DFT results

When GdPoCl (P4/nmm, #129) is calculated with r2SCAN+rVV10, the calculated energy band gap is 0.69 eV. We ran r2SCAN meta-GGA on Zn4Au3Cu4 (Immm, #71) and found that its Bader partial charge averaged over Cu sites is 0.03 e, its Bader partial charge averaged over Au sites is -0.60 e and its Bader partial charge averaged over Zn sites is 0.42 e. We ran r2SCAN meta-GGA on LaAgZn2Al (Imm2) and found that its principal EFG component V_zz at the La site is 5.85 ×10²¹ V/m², its asymmetry parameter η of the La EFG tensor is 0.31, its abs(C_Q) for La is 29.1 MHz, its highest NQR transition frequency for La is 6.18 MHz, its principal EFG component V_zz at the Ag site is -1.38 ×10²¹ V/m² and its asymmetry parameter η of the Ag EFG tensor is 0.27. When VTlCsCl6 (C2, #5) is calculated with r2SCAN+U+rVV10, the mean local plus induced spin moment per V atom is 1 Bohr magnetons.